A Ga atom (bonded to 4 O; 3.13 Å from the defect) at an O vacancy (charge +2; the missing O was bonded to 1 Ga and 2 Zn; nearest metals Zn at 2.2 Å, Zn at 2.3 Å, Ga at 2.7 Å, Ga at 3.1 Å and Zn at 3.3 Å) in amorphous Ga-Zn-O with Ga:Zn = 1:5 was studied in r2SCAN meta-GGA (remark: not checked against measurements; a learned potential made the glass; includes a lasting rearrangement of the glass; without the cell's charged background, about 0.2 eV higher per unit of positive charge; with the core hole its sign may differ), where its initial-state Ga 1s core-level binding energy shift relative to the Ga average in the defect-free film equals 0.39 eV and its initial-state chemical shift of the Ga 1s XPS binding energy from the same atom's defect-free value equals 0.30 eV.
Within r2SCAN meta-GGA, a Ga atom (bonded to 5 O; 2.54 Å from the defect) at interstitial H (charge -1; as a hydroxyl; nearest metals Ga at 2.5 Å, Ga at 2.5 Å, Ga at 2.7 Å, Ga at 3.2 Å and Ga at 3.2 Å) in amorphous-phase Ga2O3 (remark: not checked against measurements; a learned potential made the glass; metals trap two of the electrons; without the cell's charged background, about 0.2 eV higher per unit of positive charge; with the core hole its sign may differ) is found to have an initial-state Ga 1s core-level binding energy shift relative to the Ga average in the defect-free film of 0.05 eV and an initial-state chemical shift of the Ga 1s XPS binding energy from the same atom's defect-free value of -0.32 eV.
Within r2SCAN meta-GGA, a Ga atom (bonded to 4 O; 3.96 Å from the defect) at an O vacancy with one H 4.2 Å away (charge -1; as H on metal; the missing O was bonded to 1 Ga and 3 Zn; the metals nearest to the vacant site are Zn at 1.4 Å, Zn at 1.4 Å, Zn at 1.6 Å, Zn at 3.4 Å and Zn at 3.4 Å) in amorphous indium gallium zinc oxide with an atomic ratio of In:Ga:Zn = 1:3:6 (remark: not checked against measurements; a learned potential made the glass; metals trap two of the electrons, and in HSE06 such forms are almost never as stable as charge +1; without the cell's charged background, about 0.2 eV higher per unit of positive charge; with the core hole its sign may differ) is found to have an initial-state Ga 1s core-level binding energy shift relative to the Ga average in the defect-free film of -0.04 eV and an initial-state chemical shift of the Ga 1s XPS binding energy from the same atom's defect-free value of -0.03 eV.
Within r2SCAN meta-GGA, a Ga atom (bonded to 4 O; 3.85 Å from the defect) at an O vacancy (charge +2; the missing O was bonded to 2 In, 1 Ga and 1 Zn; nearest metals Zn at 2.0 Å, Ga at 2.5 Å, In at 2.6 Å, In at 2.7 Å and Ga at 2.8 Å) in amorphous indium gallium zinc oxide with an atomic ratio of In:Ga:Zn = 2:1:2 (remark: not checked against measurements; a learned potential made the glass; without the cell's charged background, about 0.2 eV higher per unit of positive charge; with the core hole its sign may differ) is found to have an initial-state Ga 1s core-level binding energy shift relative to the Ga average in the defect-free film of 0.27 eV and an initial-state chemical shift of the Ga 1s XPS binding energy from the same atom's defect-free value of 0.14 eV.
A Ga atom (bonded to 4 O; 3.11 Å from the defect) at interstitial H (charge -1; as a hydroxyl; nearest metals Zn at 2.6 Å, Zn at 2.6 Å, In at 2.6 Å, In at 2.8 Å and In at 2.8 Å) in amorphous indium gallium zinc oxide with an atomic ratio of In:Ga:Zn = 2:1:3 was studied in r2SCAN meta-GGA (remark: not checked against measurements; a learned potential made the glass; it may ionize in a larger cell; metals trap two of the electrons, and in HSE06 such forms are almost never as stable as charge +1; includes a lasting rearrangement of the glass; without the cell's charged background, about 0.2 eV higher per unit of positive charge; with the core hole its sign may differ), where its initial-state Ga 1s core-level binding energy shift relative to the Ga average in the defect-free film equals 0.08 eV and its initial-state chemical shift of the Ga 1s XPS binding energy from the same atom's defect-free value equals -0.04 eV.
A Ga atom (bonded to 5 O; 3.44 Å from the defect) at interstitial H (charge +1; as a hydroxyl; nearest metals Ga at 2.5 Å, Ga at 2.6 Å, Ga at 3.1 Å, Ga at 3.4 Å and Ga at 3.5 Å) in amorphous Ga-Zn oxide (Ga:Zn = 5:1) was studied in r2SCAN meta-GGA (remark: not checked against measurements; a learned potential made the glass; without the cell's charged background, about 0.2 eV higher per unit of positive charge; with the core hole its sign may differ), where its initial-state Ga 1s core-level binding energy shift relative to the Ga average in the defect-free film equals -0.03 eV and its initial-state chemical shift of the Ga 1s XPS binding energy from the same atom's defect-free value equals 0.11 eV.
A Ga atom (bonded to 5 O; to 4 O without the defect; 2.54 Å from the defect) at interstitial H (charge +1; as a hydroxyl; nearest metals Ga at 2.2 Å, Ga at 2.4 Å, Ga at 2.5 Å, In at 2.9 Å and Ga at 3.3 Å) in amorphous In-Ga oxide (In:Ga = 1:2) was studied in r2SCAN meta-GGA (remark: not checked against measurements; a learned potential made the glass; without the cell's charged background, about 0.2 eV higher per unit of positive charge; with the core hole its sign may differ), where its initial-state Ga 1s core-level binding energy shift relative to the Ga average in the defect-free film equals 0.15 eV and its initial-state chemical shift of the Ga 1s XPS binding energy from the same atom's defect-free value equals -0.11 eV.
A Ga atom (bonded to 5 O; 3.84 Å from the defect) at an O vacancy holding one H (charge +1; as H on metal; the missing O was bonded to 1 In, 2 Ga and 1 Zn; nearest metals Ga at 1.8 Å, In at 2.3 Å, Ga at 2.8 Å, Zn at 2.9 Å and Zn at 3.2 Å) in amorphous indium gallium zinc oxide with an atomic ratio of In:Ga:Zn = 1:4:1 was studied in r2SCAN meta-GGA (remark: not checked against measurements; a learned potential made the glass; without the cell's charged background, about 0.2 eV higher per unit of positive charge; with the core hole its sign may differ), where its initial-state Ga 1s core-level binding energy shift relative to the Ga average in the defect-free film equals 0.24 eV and its initial-state chemical shift of the Ga 1s XPS binding energy from the same atom's defect-free value equals 0.21 eV.